First-principles data

C15 YFe2 [Fd-3m] | r2SCAN | V/N: 17 Å³/atom